Calculated properties

## Si_Ti in the TiN(001)/m-HfO₂(010)/TiN(001) stack with 7.5 excess O per nm², interface 1, electrode-side interfacial plane, coordination 5 N + 1 O, 9.4×10^13 cm^-2
r2SCAN results
remark: one site in one model; another form of the defect shifts it differently; only its sign was checked against measurements
shift of the electron barrier (positive if the effective work function rises): -0.05 eV